First-principles data

- ordered Sn₀.₀₆₂₅Ge₀.₉₃₇₅ in R3m: DFT (r2SCAN) cell length a 4.057 Å, lattice constant c 79.45 Å
- Rh₂NiZn₄ in I4/mmm, Ga_Zn defect, 1-in-16 replacement: DFT (r2SCAN) cell length a 5.745 Å, lattice constant c 6.002 Å, mean dopant-site bond length (CN = 6) 2.496 Å, ΔV_atom/V_atom 0.094 %
- r-BN in R3m, C_N defect, 1-in-32 replacement: r2SCAN+rVV10 cell length a 2.507 Å, lattice constant c 9.749 Å, mean dopant-site bond length (CN = 3) 1.506 Å, ΔV_atom/V_atom 0.405 %
- TaSi₂C₃ in Cmc2₁: DFT (r2SCAN) cell length a 9.880 Å, b lattice parameter 5.654 Å, lattice constant c 4.859 Å, mass per unit volume 6.684 g/cc, average nearest-neighbour interatomic distance 1.904 Å, shortest nearest-neighbor distance 1.854 Å
- CoNiCu₂ in P2/m, Zn_Cu defect (next to 2 Co, 6 Cu and 4 Ni), doped with 6.25% zinc: DFT (PBEsol) cell length a 4.303 Å, b lattice parameter 2.456 Å, lattice constant c 4.366 Å, mean dopant-site bond length (CN = 12) 2.496 Å, ΔV_atom/V_atom 0.326 %
- MgHg3Te4 in I-42m, Sb substituting for Te, 1 in 16: DFT (r2SCAN) cell length a 6.508 Å, lattice constant c 13.20 Å, mean dopant-site bond length (CN = 4) 2.749 Å, ΔV_atom/V_atom -0.295 %
- Rb₂AgBr₃Cl in Amm2, Se_Cl defect, doped with 25% selenium: DFT (r2SCAN) cell length a 4.494 Å, b lattice parameter 10.55 Å, lattice constant c 10.94 Å, d_avg (doped site to nearest atom) 2.475 Å, ΔV_atom/V_atom 1.059 %
- Ti₃Ta₂C₄ in C2/m: DFT (r2SCAN) cell length a 10.20 Å, b lattice parameter 3.108 Å, lattice constant c 7.526 Å, mass per unit volume 8.836 g/cc, average nearest-neighbour interatomic distance 2.116 Å, β angle of the conventional unit cell 119.4 degrees
- Zr₃S₃Se₂Te in P3m1, P_Se defect (site 2 of 2), doped with 7.14% phosphorus: r2SCAN+D3(BJ) cell length a 3.748 Å, lattice constant c 18.40 Å, mean dopant-site bond length (CN = 3) 2.508 Å, ΔV_atom/V_atom -0.190 %
- Zr₂ZnIn, film, in (100) orientation,, t_film ≈ 11 Å, surface ∥ parent {110}_tet: DFT (PBEsol) cell length a 4.329 Å, b lattice parameter 8.350 Å, average nearest-neighbour interatomic distance 2.954 Å, height difference Δz between the highest and lowest atoms 8.892 Å
- CoPtGe₄ in R3̄m, Ni_Pt defect, 1-in-4 replacement: DFT (r2SCAN) cell length a 4.051 Å, lattice constant c 20.24 Å, mean dopant-site bond length (CN = 8) 2.481 Å, ΔV_atom/V_atom -2.159 %
- Nb4FeP in P4/mcc: DFT (r2SCAN) cell length a 6.081 Å, lattice constant c 5.102 Å
- Ti₂CuH₂ in I4/mmm: DFT (r2SCAN) cell length a 3.134 Å, lattice constant c 10.16 Å
- Pd₃Ag₂Sn in C2/m, Cd_Pd defect (next to 6 Ag, 4 Pd and 2 Sn), 1-in-18 replacement: DFT (r2SCAN) cell length a 4.225 Å, b lattice parameter 12.46 Å, lattice constant c 3.801 Å, mean dopant-site bond length (CN = 12) 2.906 Å, ΔV_atom/V_atom 0.908 %
- V₁₁Mo in Immm: DFT (r2SCAN) cell length a 4.218 Å, b lattice parameter 5.991 Å, lattice constant c 12.76 Å, mass per unit volume 6.759 g/cc, average nearest-neighbour interatomic distance 2.561 Å, shortest nearest-neighbor distance 2.537 Å
- InGa₃PAs₃ in Pmm2: DFT (r2SCAN) cell length a 4.049 Å, b lattice parameter 8.086 Å, lattice constant c 5.730 Å
- Hf₃Fe₂Cu in P4/mmm, Ni_Fe defect, 1-in-8 replacement: DFT (PBEsol) cell length a 3.102 Å, lattice constant c 9.616 Å, mean dopant-site bond length (CN = 8) 2.702 Å, ΔV_atom/V_atom 0.314 %
- Yb2OS2 in P21/c: DFT (r2SCAN) cell length a 8.121 Å, b lattice parameter 6.721 Å, lattice constant c 6.738 Å, mass per unit volume 7.808 g/cc, average nearest-neighbour interatomic distance 2.392 Å, β angle of the conventional unit cell 99.63 degrees
- Y3InN2 in P63/mmc, Ti substituting for Y (3-fold site), 1 in 18: DFT (r2SCAN) cell length a 3.484 Å, lattice constant c 21.15 Å, mean dopant-site bond length (CN = 3) 2.102 Å, ΔV_atom/V_atom -2.186 %
- Ga₈P₃As₄Sb in Pm: DFT (r2SCAN) cell length a 6.920 Å, b lattice parameter 3.991 Å, lattice constant c 13.23 Å
- ZrS₃ in P2₁/m, vanadium substitutional on Zr, 1-in-8 replacement: r2SCAN+D3(BJ) cell length a 5.101 Å, b lattice parameter 3.598 Å, lattice constant c 8.989 Å, mean dopant-site bond length (CN = 8) 2.510 Å, ΔV_atom/V_atom -1.712 %
- ordered Sn₀.₄Ge₀.₆Te in R3m, Ga_Ge defect (site 1 of 3), doped with 8.33% gallium: r2SCAN+rVV10 cell length a 4.264 Å, lattice constant c 55.14 Å, mean dopant-site bond length (CN = 6) 3.037 Å, ΔV_atom/V_atom -0.474 %
- MgPt₉Al₂ in P4/mmm, Cd_Al defect, 1-in-8 replacement: DFT (r2SCAN) cell length a 3.915 Å, lattice constant c 11.73 Å, mean dopant-site bond length (CN = 12) 2.818 Å, ΔV_atom/V_atom 0.771 %
- Si₄C₃Ge in Pmn2₁, As_C defect (site 1 of 3), 1-in-12 replacement: DFT (r2SCAN) cell length a 3.309 Å, b lattice parameter 5.795 Å, lattice constant c 10.98 Å, mean dopant-site bond length (CN = 4) 2.267 Å, ΔV_atom/V_atom 5.100 %